{"formula": "Sn₃PbGe₂Si₂", "sg": "C2, No. 5", "xc": "LAK", "N(E) within ~0.4 eV of E_F [states/eV per atom]": 0.054}
{"formula": "CrCo₃", "sg": "Pm3̄m, No. 221", "xc": "GGA-PBEsol", "remark": "doubtful: the cells may be in different spin or electronic states, so their differences needn't come from the stated change", "N(E) within ~0.4 eV of E_F [states/eV per atom]": 1.260, "highest phonon frequency at q = 0 for the cell used in the calculation [1/cm]": 314.9}
{"formula": "CuS", "sg": "P6₃mc, No. 186", "case": "(0001) plane strained biaxially by +2.4%", "xc": "AM05", "N(E) within ~0.4 eV of E_F [states/eV per atom]": 0.816}
{"formula": "fluorite-type PtSn₂", "xc": "WC", "remark": "doubtful", "N(E) within ~0.4 eV of E_F [states/eV per atom]": 0.431}
{"formula": "NbV₃Pd₈", "sg": "C2/m, No. 12", "xc": "LDA (VWN)", "N(E) within ~0.4 eV of E_F [states/eV per atom]": 0.794}
{"formula": "Hf₅TiMo₂Ga₄", "sg": "Cm, No. 8", "xc": "GGA-PBEsol", "N(E) within ~0.4 eV of E_F [states/eV per atom]": 0.464, "G_Hill [GPa]": 65.59, "Young's modulus (Voigt–Reuss–Hill average) [GPa]": 171.0, "highest phonon frequency at q = 0 for the cell used in the calculation [1/cm]": 250.3, "enthalpy of mixing ΔH_mix from the Cmmm end members Ti₃MoGa₂ and Hf₃MoGa₂ [meV atom⁻¹]": 20.61, "isotropic Poisson ratio (VRH)": 0.303}
{"formula": "Mg₂B₂C", "sg": "C2/m, No. 12", "xc": "HSEsol", "N(E) within ~0.4 eV of E_F [states/eV per atom]": 0.125, "G_Hill [GPa]": 23.13, "Young's modulus (Voigt–Reuss–Hill average) [GPa]": 63.19, "highest phonon frequency at q = 0 for the cell used in the calculation [1/cm]": 1559, "isotropic Poisson ratio (VRH)": 0.366, "isotropic aggregate V_P [km/s]": 7.227}
{"formula": "Ti₆Zn₂AlIn₃", "sg": "I4mm, No. 107", "xc": "r²SCAN", "N(E) within ~0.4 eV of E_F [states/eV per atom]": 0.834}
{"formula": "Ta3AlC2", "sg": "P63/mmc", "case": "+1.5% uniaxial strain along [0001]", "xc": "r2SCAN+SOC", "N(E) within ~0.4 eV of E_F [states/eV per atom]": 0.163, "strain energy per atom [meV atom⁻¹]": 3.085, "stress along the uniaxial loading direction (positive for tension) [GPa]": 5.079}
{"formula": "Ba3NbSn2O9", "sg": "P-3m1", "xc": "AM05", "N(E) within ~0.4 eV of E_F [states/eV per atom]": 0.129}
{"formula": "Sc2TeSe3", "sg": "Cm", "xc": "r²SCAN", "N(E) within ~0.4 eV of E_F [states/eV per atom]": 0.260, "highest phonon frequency at q = 0 for the cell used in the calculation [1/cm]": 262.8, "enthalpy of mixing ΔH_mix from the Immm end members ScTe₂ and ScSe₂ [meV atom⁻¹]": -20.58}
{"formula": "SrZn2Pd3", "sg": "P6/mmm", "xc": "optB88-vdW", "N(E) within ~0.4 eV of E_F [states/eV per atom]": 0.316, "highest phonon frequency at q = 0 for the cell used in the calculation [1/cm]": 240.1}